Formula  Space group  Case  Functional  K0 [GPa]
Cu2HgSiSe4  I-42m  -  WC  76
monoclinic Li3MgRh4Zn4  Cm, #8  -  PET-OMat-S (machine-learned potential)  99
Li3Y3Pd2PtSi3  Cm  Cm order  PET-OMAD-S (machine-learned potential)  101
trigonal PdCo2PtGe2  P3m1, #156  -  DFT (PBEsol)  184
rhombohedral Ge4SnSTe4  R-3m, #166  -  PET-OMAD-S (machine-learned potential)  52
Pt3Se2  R32  -  HSEsol  144
cubic WZn7  Fm-3m, #225  -  PET-OMAD-S (machine-learned potential)  116
rhombohedral Mg3Be4S3Te4  R3m, #160  -  PET-OMat-S (machine-learned potential)  51
trigonal Ca3STe2  P-3m1, #164  -  SevenNet-0 (machine-learned potential)  42
tetragonal Nb4AlSn  I422, #97  -  r2SCAN meta-GGA  159
TaVGe  I4/mmm  -  SevenNet-l3i5 (machine-learned potential)  185
rhombohedral CsInI3  R-3, #148  -  SevenNet-l3i5 (machine-learned potential)  9